Computed values

ThIr2 (space group I-42d, #122) / DFT (r2SCAN) / density ρ 18.10 g cm⁻³ / decomposition energy ΔE_d (compound minus competing phases) 4 meV per atom / cohesive energy per atom 7.60 eV per atom / N(E_F) 0.93 per eV per atom
Mo3Mn3C (space group Fd-3m) / DFT (r2SCAN) / net magnetization 0.41 μ_B/atom
BeIn2I4 (space group P21) / r2SCAN+rVV10 / net magnetization 0.00 μ_B/atom
Pb2SeI2 (space group P-3m1, #164) / r2SCAN+rVV10 / V/N 36.6 Å3/atom
Hf3CuAu2Al3 (space group P-62m, #189), element: Au / PBEsol, harmonic / lowest Γ-point optical phonon frequency (PBEsol, negative if imaginary) 94 cm-1 / PBEsol maximum zone-center phonon frequency without the nonanalytic term 342 cm-1 / lowest cell-doubling zone-boundary phonon frequency from PBEsol (imaginary frequencies given as negative) 58 cm-1 / PBEsol minimum phonon frequency ω_min (negative if imaginary, otherwise set to 0) 0 cm-1 / highest phonon frequency calculated with PBEsol 357 cm-1 / PBEsol mean phonon frequency ⟨ω⟩ 165 cm-1
CsW4S8 (space group P-1, #2) / r2SCAN+rVV10 / Fermi velocity (RMS average) 4.45 10⁵ m/s / minimum plasma energy ħω_p over all directions 0.14 eV / resistivity scaling figure of merit ρ_0 × λ 93.4 10⁻¹⁶ Ω m² / maximum plasma frequency 2.64 eV / ratio of the largest to the intermediate principal plasma frequency 6.8
BiBr3 (space group C2/m, #12) / r2SCAN+rVV10 / density ρ 5.28 g cm⁻³ / decomposition energy ΔE_d (compound minus competing phases) -320 meV per atom / cohesive energy per atom 2.56 eV per atom; vs measured: BiBr3 (P21/c): density = 5720 kg/m³ (298 K), cohesive energy = 1.96 eV per atom (heats of formation)
Ca2Au2PbBi (space group P3m1, #156) / DFT (r2SCAN) / density ρ 9.46 g cm⁻³ / decomposition energy ΔE_d (compound minus competing phases) 22 meV per atom / cohesive energy per atom 3.40 eV per atom / N(E_F) 0.28 per eV per atom